According to the study of adsorption in HSE06+D4 (starting from r2SCAN+rVV10's structures), the Pt2I3Cl(100) surface (space group P21/c) has an adsorption energy of CO by HSE06+D4 of -0.26 eV. At the the study of adsorption in HSE06+D4 (starting from PBEsol's structures) level, the (001) surface of PrBiOSe2 (space group P4/nmm) shows an adsorption energy of CO by HSE06+D4 of -0.18 eV. According to the study of adsorption in HSE06+D4 (starting from r2SCAN+rVV10's structures), the HoLi3Cl6(10-10) surface (space group P321) has an adsorption energy of CO by HSE06+D4 of -0.59 eV.